Computed values

Formula & Case & Method & Enthalpy of mixing from the two-dimensional end members WMoS3Se and WMoTe3Se of the same structure type [meV per atom] \\
\hline
WMoTeS2Se & 2D slab & TPSS & 27.75 \\